Calculated properties

Calculations on 2H-MoTe<sub>2</sub> (space group P63/mmc) with Nb replacing 2% of the Mo atoms (2.6×10²⁰ cm⁻³) (bulk layered crystal, periodic array of neutral dopants, at the undoped r2SCAN+rVV10 lattice, no spin-orbit coupling) with LAK on r2SCAN+rVV10 geometries (remark: not checked against measurements) yield an energy of the conduction valley at K relative to the band edge (undoped host) of 0.171 eV, a change on doping in the energy of the conduction valley at K relative to the band edge of 0.005 eV, a depth of the valence valley at K below the valence band edge (undoped host) of 0.025 eV and a change on doping in the depth of the valence valley at K below the valence band edge of -0.008 eV.
Calculations on 2H-MoS<sub>2</sub> (space group P63/mmc) with Ru replacing 4.17% of the Mo atoms (7.7×10²⁰ cm⁻³) (bulk layered crystal, periodic array of neutral dopants, at the undoped r2SCAN+rVV10 lattice, site symmetry mm2, no spin-orbit coupling) with HSE06 on r2SCAN+rVV10 geometries (remark: not checked against measurements; another form is close in energy, and other methods may prefer it) yield an energy of the conduction valley at K relative to the band edge (undoped host) of 0.001 eV and a change on doping in the energy of the conduction valley at K relative to the band edge of -0.057 eV.